Calculated properties

H loss from Ta(NH3)I5* to give Ta(NH2)I5* and H* on the N-terminated (10-11) facet of epsilon-TaN by optB88-vdW//rev-vdW-DF2 (remark: the same calculation in rev-vdW-DF2 missed its lab check; further bonds break past the saddle) => activation energy from the adsorbed reactant 0.29 eV
CuPtAsS2 (Cmc21), after r2SCAN structural relaxation, unit cell with a < c < b by r2SCAN + Boltzmann transport with a constant relaxation time (remark: this method missed its lab check on Hall coefficients for a constant mean free path; its Fermi surface is small, so slight doping could change this greatly; it has a gap, or nearly one, in some functional, so may be no metal) => low-field ordinary Hall constant at 295 K for a field applied along the a direction (positive if hole-like) -491 ×10⁻¹⁰ m³/C, ordinary R_H (B ∥ b, B → 0, 295 K) -202 ×10⁻¹⁰ m³/C, ordinary weak-field Hall coefficient at 295 K with the field along the c axis (negative for electron-like carriers) -115 ×10⁻¹⁰ m³/C, direction-averaged initial slope dρ_H/dB of the ordinary Hall resistivity at 295 K (negative if electron-like) -269 ×10⁻¹⁰ m³/C
a-Si3N4 with 4.3 NH2/nm² and 4.3 NH/nm², reaction NMe3 → C3H9N* (in which the surface's N-Si bond parts; NMe3 = trimethylamine), 1.16 nm² periodic slab, gas held at 10 Pa by transition-state theory on r2SCAN+rVV10 (remark: this method missed its lab check on sticking probabilities; its edge-sharing tetrahedra may be unusually reactive; one patch of a glass that a learned potential made; other bonds change too; the product can fall back, so it assumes a further step that takes 1 s; the slab has a lower form) => log10 of the net turnover frequency in s⁻¹ at 150 °C, neglecting competing reactions -9.8, log10 of the net turnover frequency in s⁻¹ at 250 °C, neglecting competing reactions -10.0, log10 of the net turnover frequency in s⁻¹ at 350 °C, neglecting competing reactions -10.6, log10 of the net turnover frequency in s⁻¹ at 450 °C, neglecting competing reactions -11.0
methylated amorphous SiO2 (a model of SiOCH), with 2.8 Si-CH3 and 1.4 OH per nm², tricarbonyl(trimethylenemethane)ruthenium adsorbed on a full inhibitor layer of butyltrihydroxysilane (bound by Si(nBu)(OH)3 → SiC4H11O3* + H*; 2.8 per nm²), less one molecule per cell,, 1.45 nm² cell by transition-state theory on rev-vdW-DF2//r2SCAN+rVV10 (remark: not checked against measurements; one patch of a glass that a learned potential made; the slab may have a lower form; with estimated vibrations) => activation energy of non-dissociative desorption at 250 °C (Arrhenius) 0.56 eV, base-10 logarithm of the rate constant for desorption of the intact molecule in s⁻¹ at 150 °C 10.9, base-10 logarithm of the rate constant for desorption of the intact molecule in s⁻¹ at 250 °C 12.2, base-10 logarithm of the rate constant for desorption of the intact molecule in s⁻¹ at 350 °C 13.0